Computed values

Formula & Symmetry & System & Method & Remark & Result \\
\hline
RbAgI₂ & P3̄m1 & - & WC & - & lowest optical phonon at the zone centre (negative if imaginary) 56.73 cm⁻¹ \\
Ba3ZnP2S & P4/mmm & - & r²SCAN & doubtful: it includes the strain energy of another functional's geometry & energy of formation -1.43 eV per atom \\
AgCuCr2O4 & C2/m & +6.75% shear strain between [100] and [010] & WC+U & - & net moment 0.75 μB per atom \\
Al₅BN₆ & R3 & - & r²SCAN & - & lattice constant a 5.234 Å; lattice constant c 14.52 Å; density 3.324 g/cm³; mean distance to the nearest neighbour 1.761 Å \\